r2SCAN with HSE06 band edges gives substitutional Cr on the Al site in ordered Sc0.125Al0.875N [Cm, #8] (atomically ordered alloy, substitution at the 2a Wyckoff site, 4 neighbouring N atoms, average site–N distance 1.91 Å, atoms exchanged with the pure elements) (remark: not checked against measurements) a formation energy with Fermi level in mid gap of 2.84 eV and a most stable charge with Fermi level in mid gap of 1 e. rev-vdW-DF2 with HSE06 band edges gives Na in an interstitial position in sinoite (Si2ON2) (μi = μi(pure element) for every species) (remark: a lower state may be missing; not checked against measurements) a formation energy with Fermi level in mid gap of -0.47 eV and a most stable charge with Fermi level in mid gap of 1 e.